Relaxed structures from a DFT study of these cases:
- the reaction Ni(PF3)3* + PF3(g) → Ni(PF3)4* at the added Ni atom (originally bonded to 3 Ni) on Ni(111) with an adatom
- the reaction Ni(PF3)4* → Ni(PF3)4(g) at the added Ni atom (originally bonded to 3 Ni) on Ni(111) with an adatom
- the reaction Ni* + 4 PF3(g) → Ni(PF3)4(g) at the added Ni atom (originally bonded to 3 Ni) on Ni(111) with an adatom
- the etch reaction Ni(s) + 4 PF3(g) → Ni(PF3)4(g) of bulk Ni (Fm-3m)
- the added Ni atom (originally bonded to 3 Ni) carrying 3 PF3 on Ni(111) with an adatom
- the added Ni atom (originally bonded to 3 Ni) carrying 4 PF3 on Ni(111) with an adatom

They can include metastable forms and reference structures, such as a clean host or a free molecule. Learned potentials proposed many of the starting structures, and made any amorphous part.

A slab (12 F, 76 Ni and 4 P atoms, net moment 57.5 μB), relaxed in r2SCAN+rVV10 with the first 25 atoms held:
92
Lattice="12.2514 0 0 6.1257 10.61 0 0 0 25" pbc="T T F"
Ni 1.225 0.707 6
Ni 3.675 0.707 6
Ni 6.126 0.707 6
Ni 8.576 0.707 6
Ni 11.026 0.707 6
Ni 2.45 2.829 6
Ni 4.901 2.829 6
Ni 7.351 2.829 6
Ni 9.801 2.829 6
Ni 12.251 2.829 6
Ni 3.675 4.951 6
Ni 6.126 4.951 6
Ni 8.576 4.951 6
Ni 11.026 4.951 6
Ni 13.477 4.951 6
Ni 4.901 7.073 6
Ni 7.351 7.073 6
Ni 9.801 7.073 6
Ni 12.251 7.073 6
Ni 14.702 7.073 6
Ni 6.126 9.195 6
Ni 8.576 9.195 6
Ni 11.026 9.195 6
Ni 13.477 9.195 6
Ni 15.927 9.195 6
Ni 2.449 1.414 7.979
Ni 4.9 1.415 7.978
Ni 7.35 1.415 7.978
Ni 9.801 1.415 7.979
Ni 12.252 1.414 7.978
Ni 3.675 3.537 7.979
Ni 6.125 3.537 7.981
Ni 8.576 3.537 7.981
Ni 11.027 3.536 7.978
Ni 13.477 3.536 7.978
Ni 4.901 5.659 7.979
Ni 7.351 5.659 7.982
Ni 9.801 5.658 7.979
Ni 12.252 5.658 7.977
Ni 14.701 5.658 7.977
Ni 6.126 7.781 7.979
Ni 8.576 7.78 7.98
Ni 11.026 7.781 7.977
Ni 13.477 7.781 7.979
Ni 15.927 7.781 7.977
Ni 7.351 9.904 7.978
Ni 9.8 9.903 7.978
Ni 12.251 9.902 7.977
Ni 14.703 9.902 7.977
Ni 17.153 9.903 7.978
Ni 0.001 0 9.959
Ni 2.452 0.002 9.961
Ni 3.672 2.122 9.956
Ni 6.123 2.122 9.959
Ni 8.576 2.121 9.959
Ni 11.028 2.119 9.955
Ni 13.474 2.123 9.961
Ni 4.9 4.244 9.96
Ni 7.351 4.243 9.964
Ni 9.802 4.241 9.959
Ni 12.254 4.245 9.956
Ni 14.7 4.245 9.957
Ni 6.127 6.367 9.961
Ni 8.577 6.366 9.961
Ni 11.03 6.368 9.953
Ni 13.477 6.367 9.958
Ni 15.924 6.368 9.953
Ni 7.352 8.491 9.956
Ni 9.802 8.49 9.957
Ni 12.252 8.488 9.959
Ni 14.701 8.488 9.958
Ni 17.151 8.49 9.957
Ni 11.026 10.608 9.956
Ni 13.477 10.606 9.952
Ni 15.928 10.608 9.956
F 5.966 1.731 12.94
F 10.147 4.19 12.947
F 8.322 1.515 12.989
F 4.574 4.626 13.006
F 9.13 6.325 12.984
F 5.928 6.565 12.966
P 7.179 2.185 13.817
P 9.135 5.003 13.818
P 5.726 5.28 13.833
Ni 7.353 4.152 14.43
F 7.054 1.087 14.921
F 10.139 5.462 14.923
F 4.84 5.922 14.948
P 7.365 4.143 16.502
F 8.446 3.311 17.255
F 6.11 3.622 17.266
F 7.547 5.489 17.266

A slab (12 F, 76 Ni and 4 P atoms, net moment 57.5 μB), relaxed in r2SCAN+rVV10 with the first 25 atoms held:
92
Lattice="12.2514 0 0 6.1257 10.61 0 0 0 25" pbc="T T F"
Ni 1.225 0.707 6
Ni 3.675 0.707 6
Ni 6.126 0.707 6
Ni 8.576 0.707 6
Ni 11.026 0.707 6
Ni 2.45 2.829 6
Ni 4.901 2.829 6
Ni 7.351 2.829 6
Ni 9.801 2.829 6
Ni 12.251 2.829 6
Ni 3.675 4.951 6
Ni 6.126 4.951 6
Ni 8.576 4.951 6
Ni 11.026 4.951 6
Ni 13.477 4.951 6
Ni 4.901 7.073 6
Ni 7.351 7.073 6
Ni 9.801 7.073 6
Ni 12.251 7.073 6
Ni 14.702 7.073 6
Ni 6.126 9.195 6
Ni 8.576 9.195 6
Ni 11.026 9.195 6
Ni 13.477 9.195 6
Ni 15.927 9.195 6
Ni 2.45 1.413 7.979
Ni 4.901 1.413 7.979
Ni 7.353 1.414 7.979
Ni 9.803 1.414 7.979
Ni 12.253 1.414 7.977
Ni 3.676 3.535 7.978
Ni 6.127 3.534 7.977
Ni 8.578 3.537 7.978
Ni 11.028 3.535 7.979
Ni 13.477 3.535 7.98
Ni 4.901 5.659 7.978
Ni 7.353 5.659 7.978
Ni 9.804 5.658 7.979
Ni 12.253 5.657 7.979
Ni 14.703 5.658 7.98
Ni 6.126 7.78 7.979
Ni 8.577 7.78 7.98
Ni 11.028 7.779 7.979
Ni 13.478 7.779 7.98
Ni 15.927 7.779 7.98
Ni 7.351 9.902 7.979
Ni 9.801 9.901 7.978
Ni 12.252 9.901 7.978
Ni 14.704 9.902 7.979
Ni 17.154 9.902 7.979
Ni 1.226 2.118 9.959
Ni 3.676 2.119 9.956
Ni 6.126 2.121 9.96
Ni 8.579 2.122 9.956
Ni 11.03 2.12 9.959
Ni 2.451 4.241 9.956
Ni 4.905 4.242 9.952
Ni 7.35 4.244 9.954
Ni 9.805 4.242 9.956
Ni 12.251 4.241 9.962
Ni 3.678 6.363 9.962
Ni 6.126 6.364 9.957
Ni 8.579 6.363 9.96
Ni 11.031 6.365 9.96
Ni 13.478 6.364 9.96
Ni 4.901 8.488 9.957
Ni 7.353 8.488 9.957
Ni 9.805 8.486 9.958
Ni 12.254 8.485 9.957
Ni 14.704 8.486 9.961
Ni 6.127 10.608 9.959
Ni 8.578 10.607 9.959
Ni 11.028 10.605 9.957
Ni 13.478 10.605 9.956
Ni 15.928 10.608 9.959
F 6.326 1.758 12.976
F 8.455 2.782 13.036
F 8.6 6.012 13.005
F 6.604 7.277 13.042
F 3.625 3.478 13.13
F 3.768 5.838 13.108
P 7.135 2.752 13.872
P 7.319 6.173 13.885
P 4.277 4.63 13.957
Ni 6.265 4.512 14.52
F 7.599 1.722 14.951
F 7.935 7.109 14.973
F 3.203 4.707 15.09
P 6.318 4.497 16.591
F 7.695 4.589 17.316
F 5.744 3.269 17.361
F 5.577 5.62 17.378

A slab (12 F, 76 Ni and 4 P atoms, net moment 57.5 μB), relaxed in r2SCAN+rVV10 with the first 25 atoms held:
92
Lattice="12.2514 0 0 6.1257 10.61 0 0 0 25" pbc="T T F"
Ni 1.225 0.707 6
Ni 3.675 0.707 6
Ni 6.126 0.707 6
Ni 8.576 0.707 6
Ni 11.026 0.707 6
Ni 2.45 2.829 6
Ni 4.901 2.829 6
Ni 7.351 2.829 6
Ni 9.801 2.829 6
Ni 12.251 2.829 6
Ni 3.675 4.951 6
Ni 6.126 4.951 6
Ni 8.576 4.951 6
Ni 11.026 4.951 6
Ni 13.477 4.951 6
Ni 4.901 7.073 6
Ni 7.351 7.073 6
Ni 9.801 7.073 6
Ni 12.251 7.073 6
Ni 14.702 7.073 6
Ni 6.126 9.195 6
Ni 8.576 9.195 6
Ni 11.026 9.195 6
Ni 13.477 9.195 6
Ni 15.927 9.195 6
Ni 2.45 1.415 7.979
Ni 4.9 1.414 7.979
Ni 7.351 1.415 7.979
Ni 9.802 1.414 7.977
Ni 12.251 1.414 7.977
Ni 3.675 3.537 7.981
Ni 6.126 3.536 7.981
Ni 8.576 3.537 7.979
Ni 11.026 3.536 7.978
Ni 13.477 3.537 7.979
Ni 4.901 5.659 7.981
Ni 7.351 5.659 7.979
Ni 9.801 5.658 7.978
Ni 12.251 5.659 7.978
Ni 14.701 5.659 7.979
Ni 6.126 7.78 7.979
Ni 8.576 7.781 7.978
Ni 11.026 7.781 7.979
Ni 13.477 7.781 7.978
Ni 15.927 7.781 7.979
Ni 7.35 9.903 7.979
Ni 9.801 9.902 7.978
Ni 12.251 9.903 7.978
Ni 14.702 9.903 7.978
Ni 17.152 9.903 7.977
Ni 0 0.001 9.959
Ni 9.801 0 9.959
Ni 3.675 2.122 9.96
Ni 6.125 2.121 9.96
Ni 8.579 2.12 9.954
Ni 11.026 2.122 9.959
Ni 13.473 2.12 9.954
Ni 2.45 4.245 9.96
Ni 4.9 4.244 9.962
Ni 7.351 4.244 9.96
Ni 9.802 4.244 9.957
Ni 12.249 4.245 9.956
Ni 3.675 6.367 9.96
Ni 6.126 6.366 9.96
Ni 8.578 6.367 9.956
Ni 11.026 6.366 9.959
Ni 13.474 6.368 9.956
Ni 7.352 8.489 9.957
Ni 9.801 8.488 9.959
Ni 12.251 8.488 9.959
Ni 14.7 8.489 9.957
Ni 17.152 8.492 9.954
Ni 8.575 10.609 9.957
Ni 11.025 10.607 9.956
Ni 13.477 10.608 9.956
F 6.299 1.884 12.953
F 3.152 2.09 13.017
F 7.662 3.815 13.019
F 14.407 4.234 12.956
F 6.265 6.654 12.956
F 16.162 6.86 13.013
P 6.527 3.141 13.854
P 3.133 3.409 13.854
P 5.061 6.218 13.853
Ni 4.908 4.257 14.495
F 7.435 2.464 14.928
F 2.095 2.958 14.928
F 5.185 7.343 14.927
P 4.909 4.259 16.568
F 4.096 3.17 17.331
F 6.26 4.1 17.33
F 4.372 5.509 17.33

A slab (12 F, 76 Ni and 4 P atoms, net moment 57.5 μB), relaxed in r2SCAN+rVV10 with the first 25 atoms held:
92
Lattice="12.2514 0 0 6.1257 10.61 0 0 0 25" pbc="T T F"
Ni 1.225 0.707 6
Ni 3.675 0.707 6
Ni 6.126 0.707 6
Ni 8.576 0.707 6
Ni 11.026 0.707 6
Ni 2.45 2.829 6
Ni 4.901 2.829 6
Ni 7.351 2.829 6
Ni 9.801 2.829 6
Ni 12.251 2.829 6
Ni 3.675 4.951 6
Ni 6.126 4.951 6
Ni 8.576 4.951 6
Ni 11.026 4.951 6
Ni 13.477 4.951 6
Ni 4.901 7.073 6
Ni 7.351 7.073 6
Ni 9.801 7.073 6
Ni 12.251 7.073 6
Ni 14.702 7.073 6
Ni 6.126 9.195 6
Ni 8.576 9.195 6
Ni 11.026 9.195 6
Ni 13.477 9.195 6
Ni 15.927 9.195 6
Ni 2.45 1.415 7.979
Ni 4.901 1.415 7.978
Ni 7.351 1.415 7.979
Ni 9.802 1.415 7.979
Ni 12.251 1.415 7.978
Ni 3.675 3.537 7.98
Ni 6.126 3.537 7.981
Ni 8.576 3.537 7.979
Ni 11.026 3.536 7.978
Ni 13.476 3.537 7.979
Ni 4.9 5.659 7.981
Ni 7.35 5.659 7.979
Ni 9.802 5.659 7.977
Ni 12.251 5.659 7.978
Ni 14.702 5.659 7.979
Ni 6.125 7.781 7.98
Ni 8.575 7.782 7.977
Ni 11.026 7.781 7.979
Ni 13.477 7.782 7.977
Ni 15.927 7.781 7.98
Ni 7.35 9.903 7.978
Ni 9.8 9.903 7.977
Ni 12.252 9.903 7.977
Ni 14.703 9.903 7.978
Ni 17.152 9.904 7.978
Ni 9.799 0.003 9.961
Ni 12.251 0.001 9.959
Ni 1.223 2.12 9.955
Ni 3.675 2.122 9.958
Ni 6.127 2.123 9.959
Ni 8.58 2.122 9.956
Ni 11.028 2.124 9.961
Ni 2.45 4.242 9.959
Ni 4.901 4.244 9.963
Ni 7.351 4.244 9.96
Ni 9.803 4.246 9.957
Ni 12.25 4.246 9.956
Ni 3.675 6.367 9.961
Ni 6.124 6.368 9.961
Ni 8.579 6.369 9.953
Ni 11.026 6.368 9.958
Ni 13.473 6.369 9.954
Ni 7.352 8.49 9.957
Ni 9.801 8.488 9.958
Ni 12.251 8.488 9.958
Ni 14.701 8.49 9.958
Ni 17.151 8.492 9.957
Ni 8.575 10.609 9.956
Ni 11.026 10.606 9.952
Ni 13.477 10.608 9.956
F 6.273 1.693 12.938
F 14.383 4.161 12.934
F 3.918 1.483 13.003
F 7.662 4.553 12.987
F 15.396 6.298 13.025
F 6.337 6.511 12.981
P 5.069 2.14 13.829
P 3.13 4.962 13.834
P 6.537 5.221 13.84
Ni 4.908 4.105 14.452
F 5.201 1.03 14.92
F 14.359 5.396 14.932
F 7.454 5.846 14.939
P 4.908 4.101 16.525
F 5.973 3.255 17.285
F 3.643 3.601 17.285
F 5.107 5.446 17.286

A molecule (12 F, 1 Ni and 4 P atoms), relaxed in r2SCAN+rVV10:
17
pbc="F F F"
Ni -0.001 -0.001 0
P -0.173 -1.948 -0.676
F -1.329 -2.847 -0.14
F 1.003 -2.945 -0.442
F -0.382 -2.213 -2.199
P 0.137 1.283 -1.616
F 1.26 2.365 -1.641
F -1.067 2.213 -1.959
F 0.37 0.695 -3.042
P -1.665 0.483 1.129
F -2.443 1.799 0.818
F -1.512 0.681 2.669
F -2.884 -0.489 1.156
P 1.7 0.181 1.162
F 2.935 0.95 0.6
F 2.444 -1.106 1.636
F 1.609 0.899 2.544
